DFT results

Calculations on the etch step (*Ge)2(*GeH)GeF + HF(g) + HF(g) → (*Ge)2GeF2 + *GeH2 + HF(g) (HF breaking the Ge-Ge dimer bond, with a second HF as the proton's relay) on Ge(100)-2×1 with the dangling bond of every dimer atom saturated by one H (1.28 nm² cell) with r²SCAN+rVV10 (remark: its k-points omit Γ, so the gap may be too wide) yield a lowest unoccupied level of the slab (after the step, with any gaseous product gone, relative to vacuum) of -3.79 eV. With r²SCAN+rVV10, we obtain for the etch step (*Si)3Si(OH) + H2O(g) + H2O(g) → (*Si)2Si(OH)2 + *SiH + H2O(g) (H2O breaking the Si-Si back bond, with a second H2O as the proton's relay) on Si(111), with one H on each top Si atom (1.15 nm² cell) (remark: its k-points omit Γ, so the gap may be too wide) a lowest unoccupied level of the slab (after the step, with any gaseous product gone, relative to vacuum) of -3.54 eV. Calculations on the etch step (*O)TiF3 + HF(g) → *OH + TiF4(g) (HF breaking the last Ti-O back bond; once the site has reacted with 2 HF; Ti in place of the reacting Si atom; the site also has a dative bond to *OH) on SiO2(101) surface in the α-cristobalite phase with a silanol number of 4.9 OH/nm² (single silanols) (1.63 nm² cell) with HSE06-D3(BJ)//r²SCAN+rVV10 yield a lowest unoccupied level of the slab (after the step, with any gaseous product gone, relative to vacuum) of -1.36 eV.